Calculated properties

Formula & Case & Theory & Remark & Result \\
\hline
a free-standing (001) film of 6 cation layers cut from polar orthorhombic (Pca21) ZrO2 & polar axis c, 1×2 cell, with 2 × (OH⁻ added on the positive face and H⁺ added on the negative face), doped with 1 Ba for Zr and 1 O vacancy per 53 Å² cell, dopants in the outermost cation layer at the polarization's negative face & one-shot HSE06 on r2SCAN+rVV10 orbitals and geometries & not checked against measurements; includes a lasting rearrangement of the host & solution energy (taking up rock-salt BaO and giving off monoclinic ZrO2) -2.087 eV per Ba \\
free-standing HfO2 slab (parent phase: monoclinic P21/c, orientation: (001), cation layers: 6) & 2×1 cell, bare, doped with 1 Ba for Hf and 1 O vacancy per 53 Å² cell, dopants in the outermost cation layer & one-shot HSE06 on r2SCAN+rVV10 orbitals and geometries & not checked against measurements; includes a lasting rearrangement of the host & solution energy (taking up rock-salt BaO and giving off monoclinic HfO2) -1.686 eV per Ba \\
Pca2_1 Hf0.5Zr0.5O2 (100) slab in vacuum (6 cation layers) & polar axis c, Hf and Zr in alternate planes, 1×2 cell, bare, doped with 1 Ba for Hf and 1 O vacancy per 51 Å² cell, dopants in the outermost cation layer at the face with the lower vacuum level before doping & LDA on r2SCAN+rVV10 geometries & not checked against measurements & solution energy (taking up rock-salt BaO and giving off monoclinic HfO2) -1.533 eV per Ba; change on doping in the vacuum-level step (face with the higher vacuum level before doping minus face with the lower vacuum level before doping) 1.77 eV \\